Relaxed structures from a DFT study of Ir on Ga's site in GaAl3P4 (P-43m)

They can include metastable forms and reference structures, such as a clean host or a free molecule. Learned potentials proposed many of the starting structures, and made any amorphous part.

A periodic cell (Al18Ga5IrP24), relaxed in r2SCAN:
48
Lattice="-5.4726 -5.4726 5.4726 -5.4726 5.4726 5.4726 -5.4726 0 -10.9453" pbc="T T T"
P -6.835 1.359 -6.859
Al -8.188 -2.765 -5.513
Ga -5.465 -0.009 -5.481
Al -8.153 2.763 -5.491
P -9.601 -4.211 -4.239
P -6.859 -1.377 -4.125
P -9.562 1.412 -4.139
Al -10.941 -2.799 -2.807
Al -5.487 -2.738 -2.752
Al -13.587 0.026 -2.793
Al -8.213 0.018 -2.764
Al -10.93 2.816 -2.798
Al -2.76 -0.008 -2.693
P -6.858 -4.101 -1.388
P -9.562 -1.401 -1.424
P -4.153 -1.368 -1.36
P -14.925 -1.27 -1.392
P -12.258 1.404 -1.422
P -6.85 1.371 -1.366
P -9.553 4.123 -1.388
Al -8.21 -2.735 -0.002
Ga -10.909 0.004 -0.045
Ga -5.502 0.004 0.036
Al -8.204 2.751 0
P -9.565 -4.104 1.379
P -12.259 -1.365 1.354
P -6.852 -1.4 1.416
P -1.47 -1.245 1.376
P -9.564 1.372 1.362
P -4.154 1.401 1.414
P -6.86 4.13 1.389
Al -10.928 -2.737 2.747
Al -13.659 -0.015 2.688
Al -5.48 -2.798 2.803
Al -8.201 0.018 2.757
Al -2.824 0.023 2.785
Al -5.485 2.808 2.787
P -9.563 -1.368 4.119
P -4.129 -1.386 4.131
P -6.856 1.414 4.135
P -6.827 -4.204 4.243
Al -8.234 -2.756 5.503
Ga -10.955 -0.001 5.472
Ga -5.472 0.015 5.468
Al -8.255 2.771 5.493
Ir -5.461 5.325 5.454
P -6.813 -1.384 6.807
P -9.581 1.362 6.858

A periodic cell (Al18Ga5IrP24, atomic moments summing to 1.2 μB), relaxed in r2SCAN:
48
Lattice="-5.4726 -5.4726 5.4726 -5.4726 5.4726 5.4726 -5.4726 0 -10.9453" pbc="T T T"
P -6.87 1.384 -6.833
Al -8.214 -2.776 -5.481
Ga -5.495 -0.001 -5.481
Al -8.215 2.786 -5.468
P -9.574 -4.192 -4.098
P -6.861 -1.383 -4.112
P -9.582 1.396 -4.116
P -4.12 1.372 -4.122
Al -13.636 0.011 -2.779
Al -8.217 0.009 -2.755
Al -2.767 -0.014 -2.776
Al -10.939 2.783 -2.752
Al -10.946 -2.772 -2.744
Al -5.466 2.733 -2.735
P -9.568 -1.379 -1.39
P -4.119 -1.362 -1.383
P -12.295 1.378 -1.394
P -6.847 1.365 -1.374
P -9.571 4.111 -1.361
Al -8.208 -2.737 -0.003
Ga -10.931 0.001 -0.014
Ga -5.482 -0.002 0.007
Al -8.208 2.734 -0.003
P -12.294 -1.359 1.376
P -6.845 -1.382 1.385
P -1.378 -1.269 1.371
P -9.567 1.366 1.37
P -4.123 1.377 1.388
P -6.843 4.113 1.351
Al -5.469 -2.775 2.739
Al -8.197 0.008 2.748
Al -10.951 2.733 2.729
Al -5.477 2.783 2.743
Al -13.647 -0.013 2.768
Al -2.779 0.011 2.772
P -6.847 -4.194 4.098
P -9.553 -1.383 4.104
P -4.12 -1.4 4.116
P -12.297 1.373 4.116
P -6.832 1.396 4.109
Ir -5.471 -5.469 5.47
Al -8.201 -2.775 5.476
Ga -10.918 0 5.47
Ga -5.471 0.002 5.469
Al -8.197 2.785 5.462
P -6.822 -1.396 6.823
P -9.545 1.384 6.828
P -9.567 -1.273 9.567

A periodic cell (Al18Ga5IrP24, charge +2), relaxed in r2SCAN with forces of up to 0.11 eV/Å left:
48
Lattice="-5.4726 -5.4726 5.4726 -5.4726 5.4726 5.4726 -5.4726 0 -10.9453" pbc="T T T"
Al -8.221 0.058 -8.191
P -6.847 1.384 -6.826
Al -8.183 -2.713 -5.527
Ga -5.471 -0.008 -5.458
Al -8.196 2.737 -5.415
P -9.625 -4.149 -4.152
P -6.855 -1.382 -4.105
P -9.569 1.358 -4.103
Al -2.758 -0.048 -2.756
Al -10.992 -2.712 -2.718
Al -8.198 -0.008 -2.732
Al -10.883 2.734 -2.731
Al -5.465 2.724 -2.729
P -6.849 -4.103 -1.386
P -9.561 -1.387 -1.384
P -4.125 -1.367 -1.374
P -12.301 1.383 -1.386
P -6.841 1.367 -1.368
P -9.573 4.113 -1.362
P -15.095 -1.312 -1.32
Al -8.207 -2.753 -0.004
Ga -10.921 -0.002 -0.015
Ga -5.489 -0.002 0.006
Al -8.207 2.728 -0.004
P -1.33 -1.319 1.324
P -9.566 -4.103 1.376
P -12.286 -1.364 1.366
P -6.849 -1.388 1.374
P -9.57 1.368 1.363
P -4.115 1.385 1.383
P -6.842 4.115 1.353
Al -5.424 -2.712 2.71
Al -13.655 -0.049 2.748
Al -8.214 -0.009 2.723
Al -10.95 2.724 2.72
Al -5.535 2.736 2.724
P -6.792 -4.149 4.148
P -9.559 -1.383 4.095
P -4.094 -1.359 4.093
P -6.846 1.357 4.099
Ga -10.941 -0.009 5.446
Al -8.218 2.735 5.411
Ir -5.476 -5.464 5.475
Al -8.23 -2.713 5.52
Ga -5.471 0.013 5.47
P -6.851 -1.354 6.849
P -9.572 1.383 6.821
Al -8.195 0.061 8.185

A periodic cell (Al18Ga5IrP24, charge -2), relaxed in r2SCAN:
48
Lattice="-5.4726 -5.4726 5.4726 -5.4726 5.4726 5.4726 -5.4726 0 -10.9453" pbc="T T T"
P -6.86 -1.216 -9.555
P -6.909 1.385 -6.84
Al -8.248 -2.846 -5.45
Ga -5.529 0.01 -5.502
Al -8.241 2.844 -5.508
P -4.145 1.378 -4.154
P -9.554 -4.254 -4.072
P -6.88 -1.387 -4.122
P -9.59 1.428 -4.123
Al -10.923 -2.838 -2.771
Al -13.613 -0.041 -2.783
Al -8.234 0.023 -2.771
Al -2.775 0.021 -2.797
Al -10.981 2.831 -2.767
Al -5.489 -2.728 -2.736
P -9.578 -1.379 -1.403
P -4.117 -1.352 -1.397
P -12.286 1.37 -1.402
P -6.848 1.37 -1.383
P -9.571 4.114 -1.352
Al -8.208 -2.717 -0.002
Ga -10.936 0 -0.015
Ga -5.478 -0.001 0.01
Al -8.208 2.738 -0.003
P -6.845 4.115 1.344
P -12.299 -1.351 1.389
P -6.835 -1.381 1.399
P -9.568 1.371 1.379
P -4.13 1.371 1.396
Al -10.93 -2.728 2.73
Al -5.489 -2.839 2.766
Al -13.64 0.022 2.79
Al -8.182 0.023 2.765
Al -2.8 -0.042 2.775
Al -5.435 2.832 2.76
P -6.862 -4.256 4.066
P -9.535 -1.39 4.114
P -4.137 -1.433 4.136
P -6.825 1.428 4.117
P -12.272 1.378 4.152
Al -8.165 -2.845 5.445
Ir -5.472 -5.467 5.469
Ga -10.886 0.008 5.493
Ga -5.471 -0.009 5.468
Al -8.174 2.842 5.502
P -6.801 -1.431 6.802
P -9.506 1.385 6.833
P -9.554 -1.214 9.547

A periodic cell (Al18Ga5IrP24, charge -2, atomic moments summing to 1.2 μB), relaxed in r2SCAN:
48
Lattice="-5.4726 -5.4726 5.4726 -5.4726 5.4726 5.4726 -5.4726 0 -10.9453" pbc="T T T"
P -6.839 1.369 -6.852
Al -8.243 -2.775 -5.454
Ga -5.471 0.004 -5.491
Al -8.214 2.77 -5.522
P -9.631 -4.169 -4.175
P -6.848 -1.365 -4.117
P -9.579 1.402 -4.119
Al -10.919 -2.781 -2.787
Al -13.655 -0.016 -2.756
Al -8.219 0.021 -2.759
Al -10.982 2.778 -2.761
Al -5.476 -2.721 -2.737
Al -2.706 0.044 -2.699
P -6.843 -4.096 -1.372
P -9.574 -1.369 -1.389
P -4.099 -1.365 -1.374
P -14.993 -1.327 -1.414
P -12.308 1.373 -1.374
P -6.842 1.375 -1.371
P -9.565 4.111 -1.384
Al -8.208 -2.721 -0.002
Ga -10.95 -0.003 -0.014
Ga -5.465 -0.003 0.006
Al -8.207 2.755 -0.002
P -9.574 -4.096 1.368
P -12.316 -1.363 1.369
P -6.841 -1.369 1.382
P -1.415 -1.319 1.403
P -9.575 1.375 1.366
P -4.107 1.373 1.368
P -6.85 4.114 1.378
Al -10.941 -2.72 2.732
Al -13.71 0.043 2.694
Al -2.759 -0.018 2.749
Al -5.495 -2.78 2.78
Al -8.197 0.021 2.752
Al -5.435 2.776 2.754
P -9.566 -1.366 4.109
P -4.117 -1.377 4.115
P -6.838 1.402 4.114
P -6.785 -4.167 4.169
Al -8.172 -2.773 5.448
Ga -10.943 0.004 5.482
Ga -5.471 -0.008 5.468
Al -8.2 2.772 5.518
Ir -5.468 5.334 5.464
P -6.823 -1.375 6.824
P -9.576 1.37 6.846

A periodic cell (Al18Ga5IrP24, charge -4), relaxed in r2SCAN:
48
Lattice="-5.4726 -5.4726 5.4726 -5.4726 5.4726 5.4726 -5.4726 0 -10.9453" pbc="T T T"
P -6.845 1.364 -6.861
P -9.568 -1.37 -6.847
Al -8.257 2.769 -5.551
Ga -5.47 0.015 -5.503
Al -8.273 -2.782 -5.421
P -9.637 -4.143 -4.139
P -6.834 -1.357 -4.114
P -9.581 1.388 -4.105
P -12.262 4.138 -4.128
Al -10.909 -2.772 -2.785
Al -8.225 0.011 -2.755
Al -11.024 2.754 -2.761
Al -5.475 -2.714 -2.722
Al -2.669 0.062 -2.691
P -6.848 -4.096 -1.36
P -9.588 -1.351 -1.359
P -4.07 -1.371 -1.375
P -6.843 1.381 -1.379
P -9.576 4.094 -1.387
P -12.34 1.35 -1.348
Al -8.207 -2.705 0.004
Ga -10.975 -0.003 0.011
Ga -5.442 0.002 -0.018
Al -8.211 2.756 -0.001
P -4.074 1.351 1.341
P -9.573 -4.097 1.362
P -12.346 -1.369 1.37
P -6.823 -1.347 1.358
P -9.579 1.379 1.377
P -6.841 4.093 1.379
Al -10.947 -2.712 2.719
Al -2.69 -0.067 2.686
Al -13.745 0.063 2.685
Al -5.501 -2.772 2.778
Al -8.192 0.011 2.751
Al -5.395 2.752 2.752
P -6.778 -4.139 4.129
P -9.584 -1.359 4.108
P -6.836 1.389 4.101
P -4.141 4.128 4.111
Al -8.14 -2.778 5.414
Ga -10.948 0.014 5.497
Ga -5.471 -0.024 5.468
Al -8.156 2.772 5.547
Ir -5.468 5.446 5.461
P -6.84 -1.368 6.839
P -9.569 1.366 6.852
Al -8.249 -0.063 8.248

A periodic cell (Al18Ga5IrP24, charge -3, atomic moments summing to 0.6 μB), relaxed in r2SCAN:
48
Lattice="-5.4726 -5.4726 5.4726 -5.4726 5.4726 5.4726 -5.4726 0 -10.9453" pbc="T T T"
P -6.823 -1.296 -9.589
P -6.868 1.371 -6.862
Ga -5.493 0.01 -5.513
Al -8.239 2.801 -5.538
Al -8.252 -2.809 -5.445
P -9.586 -4.183 -4.114
P -6.848 -1.371 -4.125
P -9.581 1.406 -4.124
Al -10.907 -2.802 -2.784
Al -8.223 0.017 -2.773
Al -10.999 2.786 -2.771
Al -5.474 -2.722 -2.736
Al -13.667 -0.058 -2.741
Al -2.713 0.047 -2.748
P -9.573 -1.365 -1.387
P -4.086 -1.36 -1.394
P -12.308 1.355 -1.38
P -6.843 1.375 -1.388
P -9.57 4.102 -1.381
Al -8.2 -2.718 -0.008
Ga -10.949 -0.005 -0.009
Ga -5.455 0 -0.013
Al -8.206 2.749 -0.01
P -9.59 -4.099 1.332
P -12.318 -1.359 1.375
P -6.826 -1.363 1.367
P -9.568 1.373 1.37
P -4.094 1.356 1.358
P -6.838 4.101 1.358
Al -10.934 -2.723 2.716
Al -2.734 -0.061 2.717
Al -13.691 0.049 2.727
Al -5.407 2.786 2.747
Al -5.491 -2.803 2.763
Al -8.181 0.017 2.751
P -6.811 -4.189 4.092
P -9.555 -1.375 4.1
P -4.11 -1.399 4.107
P -12.286 1.371 4.124
P -6.822 1.405 4.102
Al -8.147 -2.811 5.421
Ga -10.911 0.005 5.49
Ga -5.467 -0.021 5.463
Al -8.165 2.798 5.515
Ir -5.462 5.458 5.463
P -6.818 -1.4 6.817
P -9.536 1.37 6.838
P -9.58 -1.296 9.56

A periodic cell (Al18Ga5IrP24, charge -1, atomic moments summing to 0.6 μB), relaxed in r2SCAN:
48
Lattice="-5.4726 -5.4726 5.4726 -5.4726 5.4726 5.4726 -5.4726 0 -10.9453" pbc="T T T"
P -6.871 1.381 -6.836
Al -8.24 -2.81 -5.47
Ga -5.497 0.001 -5.485
Al -8.208 2.813 -5.5
P -9.611 -4.237 -4.149
P -12.271 -1.404 -4.143
P -6.874 -1.385 -4.122
P -9.583 1.428 -4.125
Al -10.93 -2.811 -2.777
Al -13.596 0 -2.81
Al -8.225 0.023 -2.768
Al -10.964 2.816 -2.758
Al -5.485 -2.728 -2.743
Al -2.746 0.014 -2.747
P -6.829 -4.097 -1.359
P -9.571 -1.383 -1.407
P -4.121 -1.354 -1.385
P -14.969 -1.248 -1.44
P -12.287 1.381 -1.4
P -6.848 1.37 -1.375
P -9.566 4.118 -1.363
Al -8.209 -2.726 -0.002
Ga -10.929 0.002 -0.024
Ga -5.483 -0.002 0.016
Al -8.208 2.743 -0.002
P -9.589 -4.098 1.355
P -12.292 -1.352 1.377
P -6.844 -1.384 1.402
P -1.442 -1.239 1.427
P -9.567 1.372 1.372
P -4.13 1.379 1.392
P -6.848 4.121 1.355
Al -10.933 -2.728 2.737
Al -13.669 0.014 2.74
Al -5.453 2.813 2.749
Al -5.485 -2.812 2.773
Al -8.191 0.022 2.762
Al -2.818 0 2.803
P -6.808 -4.237 4.146
P -9.542 -1.386 4.115
P -4.141 -1.406 4.136
P -6.833 1.427 4.119
Al -8.175 -2.808 5.466
Ga -10.916 0.003 5.474
Ga -5.47 0.009 5.468
Al -8.205 2.814 5.495
Ir -5.468 5.33 5.465
P -9.544 1.382 6.832

A periodic cell (Al18Ga5IrP24, charge -1, atomic moments summing to 1.8 μB), relaxed in r2SCAN:
48
Lattice="-5.4726 -5.4726 5.4726 -5.4726 5.4726 5.4726 -5.4726 0 -10.9453" pbc="T T T"
P -6.84 1.37 -6.848
Al -8.222 -2.745 -5.464
Ga -5.47 0.001 -5.485
Al -8.221 2.747 -5.494
P -9.596 -4.118 -4.123
P -6.839 -1.364 -4.105
P -9.576 1.373 -4.108
P -12.296 4.119 -4.119
Al -10.936 -2.745 -2.753
Al -5.47 -2.731 -2.737
Al -8.211 0.006 -2.744
Al -2.72 0.019 -2.726
Al -10.962 2.743 -2.749
P -6.84 -4.1 -1.368
P -9.574 -1.365 -1.372
P -4.095 -1.37 -1.375
P -12.32 1.368 -1.368
P -6.84 1.372 -1.371
P -9.572 4.103 -1.379
Al -8.208 -2.731 -0.003
Ga -10.952 -0.002 -0.003
Ga -5.462 0 -0.004
Al -8.207 2.745 -0.003
P -9.575 -4.101 1.363
P -12.32 -1.369 1.369
P -6.839 -1.364 1.364
P -9.575 1.371 1.365
P -4.094 1.369 1.363
P -6.843 4.104 1.372
Al -10.946 -2.731 2.73
Al -5.478 -2.743 2.747
Al -13.695 0.02 2.72
Al -8.204 0.006 2.736
Al -2.722 -0.014 2.723
Al -5.454 2.744 2.742
P -6.82 -4.116 4.116
P -9.575 -1.365 4.097
P -4.099 -1.37 4.1
P -6.84 1.374 4.102
Al -8.192 -2.743 5.457
Ga -10.943 0 5.477
Ga -5.472 -0.007 5.469
Al -8.194 2.746 5.489
Ir -5.473 5.471 5.469
P -6.842 -1.369 6.841
P -9.576 1.371 6.843
Al -8.22 -0.013 8.216
P -9.592 -1.352 9.586

A periodic cell (Al18Ga5IrP24, charge +1, atomic moments summing to 0.6 μB), relaxed in r2SCAN with forces of up to 0.12 eV/Å left:
48
Lattice="-5.4726 -5.4726 5.4726 -5.4726 5.4726 5.4726 -5.4726 0 -10.9453" pbc="T T T"
P -6.839 1.37 -6.842
Al -8.187 -2.737 -5.52
Ga -5.466 -0.01 -5.47
Al -8.173 2.749 -5.456
P -9.612 -4.17 -4.191
P -12.298 -1.371 -4.118
P -6.854 -1.38 -4.116
P -9.564 1.387 -4.12
Al -10.961 -2.753 -2.755
Al -13.627 0.039 -2.781
Al -10.907 2.771 -2.761
Al -8.203 0.006 -2.75
Al -2.757 -0.03 -2.724
Al -5.462 2.73 -2.731
P -6.852 -4.106 -1.386
P -9.557 -1.39 -1.401
P -4.138 -1.367 -1.366
P -15.003 -1.293 -1.365
P -12.283 1.389 -1.403
P -6.845 1.37 -1.368
P -9.562 4.117 -1.376
Al -8.208 -2.747 -0.003
Ga -10.914 0.003 -0.029
Ga -5.498 0 0.02
Al -8.206 2.738 -0.003
P -9.565 -4.107 1.379
P -12.275 -1.363 1.359
P -6.856 -1.391 1.394
P -1.407 -1.286 1.361
P -9.567 1.371 1.363
P -4.136 1.388 1.397
P -6.852 4.12 1.37
Al -5.455 -2.753 2.749
Al -13.658 -0.031 2.718
Al -8.211 0.005 2.743
Al -10.955 2.729 2.722
Al -2.788 0.039 2.773
Al -5.508 2.771 2.754
P -9.563 -1.379 4.108
P -4.117 -1.374 4.111
P -6.85 1.387 4.115
P -6.814 -4.164 4.19
Al -8.232 -2.733 5.515
Ga -10.947 -0.008 5.461
Ga -5.47 0.016 5.469
Al -8.236 2.753 5.452
Ir -5.471 5.41 5.464
P -9.575 1.373 6.838

A periodic cell (Al36Ga11IrP48, atomic moments summing to 1.2 μB), relaxed in r2SCAN:
96
Lattice="5.4726 10.9453 5.4726 5.4726 5.4726 -10.9453 -5.4726 10.9453 -5.4726" pbc="T T T"
P 1.348 17.675 -15.051
Al 0.006 13.722 -13.69
P 1.377 15.048 -12.297
Ga 0.006 10.955 -10.958
Al 2.743 13.673 -10.937
Ga 0.002 16.418 -10.938
Al 2.739 19.158 -10.945
P 4.109 9.553 -9.584
P 1.379 12.307 -9.572
P -1.365 15.042 -9.574
P 4.104 15.05 -9.575
P 1.373 17.792 -9.574
P 4.104 20.534 -9.581
Al 2.709 5.497 -8.188
Al -0.006 8.214 -8.209
Al 5.471 8.168 -8.221
Al 2.743 10.923 -8.212
Al -2.716 10.963 -8.237
Al 0.009 13.679 -8.206
Al 5.47 13.678 -8.212
Al 2.737 16.418 -8.208
Al 5.472 19.161 -8.214
Al 2.738 21.898 -8.213
P 6.843 9.567 -6.857
P 4.103 23.279 -6.858
P 4.099 6.843 -6.829
P 1.37 9.569 -6.839
P -1.361 12.314 -6.846
P 4.101 12.312 -6.85
P 1.37 15.053 -6.838
P 6.83 15.057 -6.849
P 9.577 17.704 -6.83
P 4.098 17.797 -6.849
P 1.366 20.528 -6.848
P 6.85 20.518 -6.845
Al 2.736 2.741 -5.477
Ga -0.009 5.479 -5.466
Al -2.739 8.245 -5.471
Al 2.738 8.208 -5.461
Ga 0.006 10.945 -5.471
Ga 5.481 10.95 -5.48
Al -2.758 13.632 -5.469
Al 2.737 13.679 -5.474
Al 8.227 13.735 -5.475
Ga -0.01 16.416 -5.467
Ga 5.465 16.424 -5.476
Al 8.215 19.124 -5.479
Al 2.731 19.158 -5.477
P 1.375 6.834 -4.093
P -1.352 9.576 -4.096
P 4.11 9.583 -4.103
P 1.37 12.319 -4.101
P 6.861 12.338 -4.112
P -1.389 15.033 -4.103
P 4.099 15.054 -4.107
P 9.594 15.153 -4.097
P 1.363 17.802 -4.092
P 6.829 17.794 -4.104
P 4.11 20.524 -4.12
Al 2.733 5.449 -2.728
Al 0.007 8.201 -2.73
Al 5.472 8.207 -2.736
Al -2.711 10.926 -2.71
Al 2.737 10.946 -2.736
Al 0.001 13.685 -2.733
Al 5.47 13.687 -2.742
Al 2.734 16.424 -2.735
Al 0 19.199 -2.729
P 1.361 4.077 -1.363
P -1.37 6.838 -1.371
P 4.096 6.838 -1.372
P 1.37 9.578 -1.37
P -1.364 12.323 -1.364
P 4.097 12.325 -1.376
P 6.829 15.05 -1.363
P 1.366 15.061 -1.368
P -1.367 17.816 -1.37
P 4.092 17.8 -1.37
P 1.38 20.601 -1.363
Ga 0 5.461 0
Al 2.733 8.205 -0.004
Ga 0 10.947 -0.001
Ga 5.469 10.951 -0.008
Al 2.732 13.688 0
Ga 0 16.439 0.001
Ir 0.002 21.881 -0.011
P 1.369 6.839 1.368
P 4.097 9.582 1.355
P 1.361 12.323 1.36
P 6.842 12.319 1.358
P 4.102 15.041 1.38
P 1.37 17.812 1.367
Al 2.741 5.48 2.74
Al 2.716 10.939 2.713
Al 5.465 13.645 2.746
Al 2.732 16.422 2.732

A periodic cell (Al36Ga11IrP48, charge +2), relaxed in r2SCAN:
96
Lattice="5.4726 10.9453 5.4726 5.4726 5.4726 -10.9453 -5.4726 10.9453 -5.4726" pbc="T T T"
Ir 0.007 16.401 -16.408
Al 0.047 13.68 -13.668
P 1.366 15.063 -12.299
Al 2.733 8.232 -10.888
Ga 0.006 10.962 -10.938
Al 2.746 13.692 -10.934
Ga 0 16.427 -10.923
Al 2.736 19.151 -10.941
Ga 5.47 21.875 -10.946
P 4.11 9.607 -9.575
P 1.372 12.328 -9.574
P -1.372 15.058 -9.569
P 4.1 15.068 -9.571
P 1.371 17.795 -9.572
P 4.104 20.523 -9.575
Al 2.718 5.532 -8.191
Al -0.007 8.228 -8.194
Al 5.425 8.23 -8.198
Al -2.719 11.006 -8.227
Al 2.734 10.967 -8.199
Al 0.01 13.701 -8.207
Al 5.464 13.692 -8.219
Al 2.73 16.426 -8.201
Al 0.005 19.16 -8.208
Al 5.471 19.153 -8.207
Al 2.737 21.889 -8.214
P 6.846 9.565 -6.853
P 4.1 23.274 -6.858
P 4.107 6.849 -6.828
P 1.374 9.586 -6.844
P -1.356 12.323 -6.839
P 4.108 12.332 -6.843
P 1.372 15.058 -6.829
P 6.823 15.068 -6.838
P 4.096 17.802 -6.841
P 1.369 20.53 -6.842
P 6.856 20.507 -6.838
Al 2.75 2.756 -5.478
Ga 0.007 5.49 -5.466
Al 2.737 8.229 -5.464
Ga 0.021 10.956 -5.471
Ga 5.468 10.951 -5.484
Al -2.726 13.703 -5.52
Al 2.737 13.688 -5.466
Al 8.192 13.679 -5.524
Ga -0.012 16.423 -5.476
Ga 5.449 16.433 -5.47
Al 2.723 19.159 -5.475
Al -2.725 8.208 -5.423
P -4.161 12.271 -4.162
P 1.371 6.857 -4.101
P -1.355 9.591 -4.107
P 4.115 9.585 -4.101
P 1.373 12.322 -4.1
P 6.859 12.329 -4.111
P -1.381 15.038 -4.098
P 4.103 15.059 -4.102
P 9.614 15.104 -4.145
P 1.36 17.802 -4.083
P 6.826 17.8 -4.103
P 4.086 20.526 -4.098
Al -0.054 19.152 -2.752
Al 0.057 2.76 -2.74
Al -2.724 5.475 -2.724
Al 2.745 5.495 -2.738
Al 0.01 8.219 -2.726
Al -2.721 10.912 -2.721
Al 2.743 10.953 -2.742
Al 0.003 13.678 -2.736
Al 5.467 13.686 -2.748
Al 2.73 16.416 -2.733
P 1.37 4.134 -1.362
P -1.371 6.858 -1.37
P 4.102 6.859 -1.364
P 1.373 9.595 -1.373
P -1.38 12.324 -1.379
P 4.103 12.328 -1.375
P 1.368 15.05 -1.368
P 6.846 15.052 -1.385
P -1.371 17.778 -1.37
P 4.084 17.802 -1.37
P 1.324 20.579 -1.33
Ga 0.002 5.506 0.003
Al 2.725 8.219 -0.009
Ga 0.001 10.946 0.002
Ga 5.474 10.959 -0.022
Al 2.737 13.68 -0.001
P 1.374 6.857 1.375
P 4.106 9.595 1.351
P 1.384 12.322 1.385
P 6.841 12.327 1.354
P 4.107 15.033 1.383
P 1.367 17.775 1.369
Al 2.724 5.469 2.726
Al 2.728 10.909 2.729
P 4.176 12.257 4.176

A periodic cell (Al36Ga11IrP48, charge -2, atomic moments summing to 1.1 μB), relaxed in r2SCAN:
96
Lattice="5.4726 10.9453 5.4726 5.4726 5.4726 -10.9453 -5.4726 10.9453 -5.4726" pbc="T T T"
P 1.297 17.713 -15.119
P 1.364 15.054 -12.333
P 4.102 23.291 -12.312
Al 2.727 13.689 -10.964
Ga -0.005 16.418 -10.961
Al 2.734 19.163 -10.958
P 4.103 9.56 -9.582
P 1.376 12.313 -9.586
P -1.368 15.046 -9.579
P 4.104 15.045 -9.584
P 1.369 17.791 -9.58
P 6.849 17.784 -9.567
P 4.106 20.524 -9.581
Al 5.5 8.155 -8.253
Al 2.741 10.928 -8.224
Al -0.001 13.671 -8.212
Al 5.481 13.688 -8.203
Al 2.74 16.417 -8.216
Al 8.25 16.451 -8.161
Al 5.484 19.161 -8.21
Al 2.739 21.893 -8.207
Al 8.192 21.895 -8.223
Al 5.424 24.675 -8.25
P 6.832 9.576 -6.855
P -1.371 12.318 -6.852
P 1.368 15.05 -6.85
P 4.104 17.788 -6.851
P 4.092 6.843 -6.85
P 1.368 9.573 -6.843
P 4.097 12.312 -6.85
P 6.848 15.048 -6.841
P 9.634 17.714 -6.758
P 1.367 20.52 -6.844
P 6.855 20.521 -6.845
P 4.102 23.267 -6.846
Al 2.734 8.196 -5.476
Ga -0.011 10.945 -5.477
Ga 5.479 10.945 -5.472
Al 2.736 13.681 -5.476
Ga 0.001 16.416 -5.465
Ga 5.483 16.417 -5.472
Al 8.24 19.105 -5.505
Al 2.746 19.156 -5.471
Ga 5.484 21.889 -5.501
Al -2.777 13.624 -5.441
Al 8.232 13.723 -5.429
P 1.363 6.838 -4.096
P -1.377 9.58 -4.108
P 4.095 9.577 -4.106
P 1.368 12.319 -4.102
P 6.837 12.315 -4.097
P -1.382 15.047 -4.112
P 4.101 15.046 -4.103
P 9.537 15.12 -4.085
P 1.375 17.785 -4.109
P 6.842 17.788 -4.1
P 4.139 20.521 -4.135
Al -2.777 10.982 -2.784
Al 2.758 21.864 -2.755
Al 2.724 5.454 -2.73
Al -0.011 8.216 -2.743
Al 5.469 8.208 -2.737
Al 2.73 10.943 -2.731
Al -0.012 13.689 -2.737
Al 5.474 13.682 -2.724
Al -2.723 16.427 -2.722
Al 2.737 16.419 -2.732
Al 8.184 16.393 -2.725
Al 5.47 19.144 -2.746
Al 0.043 19.189 -2.71
P 1.366 4.084 -1.367
P -1.375 6.841 -1.377
P 4.097 6.84 -1.374
P 1.365 9.573 -1.364
P -1.379 12.317 -1.379
P 4.094 12.315 -1.366
P 1.364 15.05 -1.364
P 4.11 17.778 -1.367
P 1.428 20.551 -1.413
P 6.817 15.043 -1.332
Ga -0.001 5.458 -0.002
Al 2.746 8.216 0.013
Ga 5.472 10.944 0.016
Ga -0.001 10.961 0
Al 2.735 13.687 0.015
Al 8.197 13.669 0.006
Ga -0.001 16.444 0
Ga 5.451 16.403 0.019
Al 2.719 19.184 -0.04
Ir 0.02 21.755 -0.02
P 1.371 6.842 1.371
P 4.105 9.577 1.383
P 6.845 12.311 1.379
P 4.1 15.04 1.394
P 1.365 17.817 1.366
Al 5.437 13.62 2.786
